Calculations on the reaction [SnCl3(OH)(H2O)2] + Cl⁻ + H⁺ ⇌ [SnCl4(H2O)2] + H2O in aqueous solution with DLPNO-CCSD(T)/CBS//B3LYP-D4 plus ωB97M-V/SMD solvation with no outer waters and a literature proton hydration energy (remark: not checked against measurements, and ωB97M-V/SMD's mean absolute error on binding constants is 8.1 log units) yield a log10 of the equilibrium constant at 25 °C of 7.9.
Calculations on an In atom (bonded to 6 O; 2.97 Å from the defect) at an O vacancy holding two H (charge +2; as one H on metal and a hydroxyl; the missing O was bonded to 3 In; nearest metals In at 2.0 Å, In at 2.3 Å, In at 2.6 Å, In at 2.9 Å and In at 3.3 Å) in amorphous oxide with a metal composition of In:Ga:Zn = 5:1:6 with r2SCAN meta-GGA (remark: not checked against measurements; a learned potential made the glass; without the cell's charged background, about 0.2 eV higher per unit of positive charge; with the core hole its sign may differ) yield an initial-state In 1s binding-energy shift (relative to its element's mean in the defect-free film) of -0.36 eV and an initial-state In 1s binding-energy shift (relative to the same atom without the defect) of 0.26 eV.